DFT results

compound & system & functional & remark & result \\
\hline
neutral Br atom interacting with a neutral Cs atom in vacuum & lowest electronic state found, relative to the separate atoms & scalar-relativistic LDA & not checked against measurements & interaction potential at an internuclear distance of 0.3 Å 11115.1 eV; interaction potential at an internuclear distance of 0.35 Å 7578.5 eV; interaction potential at an internuclear distance of 0.4 Å 5221.9 eV; interaction potential at an internuclear distance of 0.45 Å 3696.0 eV; interaction potential at an internuclear distance of 0.5 Å 2713.4 eV; interaction potential at an internuclear distance of 0.6 Å 1571.2 eV \\
neutral B atom interacting with a neutral La atom in vacuum & lowest electronic state found, relative to the separate atoms & scalar-relativistic LDA & not checked against measurements & interaction potential at an internuclear distance of 1.6 Å -0.537 eV; interaction potential at an internuclear distance of 1.8 Å -2.836 eV; interaction potential at an internuclear distance of 2 Å -3.505 eV \\